DFT results

According to harmonic transition-state theory on RPBE//rev-vdW-DF2, AlH2(N(CH3)3)* → AlH2* + N(CH3)3* on the Rh(111) surface (remark: a bond is so stretched that an adsorbate may be little more than its pieces) has a log10 of the site-normalized backward rate constant in s⁻¹ at unit coverages, 300 °C of 11.2.
According to harmonic transition-state theory on r²SCAN+rVV10//rev-vdW-DF2, the decomposition of adsorbed SiI3CH3 to adsorbed SiI2CH3 and adsorbed I on silicon-terminated TiSi(210) (indexed with b < c < a) (remark: the same calculation in rev-vdW-DF2 missed its lab check on barriers; the saddle is mainly another motion than the bond's breaking) has a log10 of the site-normalized backward rate constant in s⁻¹ at unit coverages, 300 °C of 4.4 and a log10 γ at 300 °C, γ = reaction probability per gas-surface collision of 0.0.
At the harmonic transition-state theory on optB88-vdW//rev-vdW-DF2 level, the reaction TiCpCl3* + H* → TiCl3* + CpH* on Al-terminated Al3Ti(110) (remark: the same calculation in rev-vdW-DF2 missed its lab check on barriers; the path may rise further; only an estimate, as no saddle converged) shows a log10 of the site-normalized backward rate constant in s⁻¹ at unit coverages, 300 °C of 11.9.
At the harmonic transition-state theory on optB88-vdW//rev-vdW-DF2 level, the reaction Al(CH3)2* + CoCl2* → Al(CH3)2Cl* + CoCl* on Al/Co-terminated CoAl(110) (remark: the same calculation in rev-vdW-DF2 missed its lab check on barriers; the program warned about an electronic state; the saddle has no imaginary mode on a rigid slab; close to its periodic image, so may depend on the cell's size; a lower path, on which other bonds change too, may exist; the barrier may be too low, as DFT didn't follow the whole path) shows a log10 of the site-normalized backward rate constant in s⁻¹ at unit coverages, 300 °C of 5.7.
According to harmonic transition-state theory on RPBE//rev-vdW-DF2, the decomposition of adsorbed CH2CHC to adsorbed CH2 and CHC over Co/Si-terminated CoSi(100) with 15.4 preadsorbed silicon atoms per square nanometer (slab cell with a surface area of 1.17 nm²) (remark: the surface itself rearranges; the barrier may be too high, as the path starts above the reactants' lowest state) has a log10 of the site-normalized backward rate constant in s⁻¹ at unit coverages, 300 °C of -9.7.
At the harmonic transition-state theory on r²SCAN+rVV10//rev-vdW-DF2 level, the surface reaction SiCl(ads) → Cl(ads) + Si(ads) on Si-terminated t-MoSi2(112), t = tetragonal (remark: the same calculation in rev-vdW-DF2 missed its lab check on barriers; the saddle has no imaginary mode on a rigid slab; the saddle is mainly another motion than the bond's breaking) shows a log10 of the site-normalized backward rate constant in s⁻¹ at unit coverages, 300 °C of 3.0.
At the harmonic transition-state theory on RPBE//rev-vdW-DF2 level, SiH4* dissociation to SiH3* + H* on Br/Mo(110) with 6.2 Br atoms/nm² (slab cell with a surface area of 1.12 nm²) (remark: an adsorbed state may be short-lived) shows a log10 of the site-normalized backward rate constant in s⁻¹ at unit coverages, 300 °C of 5.6.
According to harmonic transition-state theory on optB88-vdW//rev-vdW-DF2, the dissociation of adsorbed SiHCH2CHCH2 into adsorbed SiCH2CHCH2 and H on the Ni/Si-terminated NiSi(111) surface (remark: the same calculation in rev-vdW-DF2 missed its lab check on barriers; a pose that displaces a surface atom is lower; the saddle is mainly another motion than the bond's breaking) has a log10 of the site-normalized backward rate constant in s⁻¹ at unit coverages, 300 °C of 5.1.